{"formula": "ordered SrHf0.5Ti0.5O3", "sg": "#99", "case": "+4.5% biaxial strain in the (001) plane, other dimensions held", "xc": "MACE-MPA-0+D3(BJ) (machine-learned potential)", "E_strained − E_unstrained [meV/atom]": 58.38, "mean in-plane stress σ∥ (positive = tensile) [GPa]": 14.11}
{"formula": "ordered ZrS0.25Se1.75", "case": "nanosheet, +1.5% biaxial strain in its plane", "xc": "HSE06@PBE", "valence band maximum below the vacuum level [eV]": 6.26}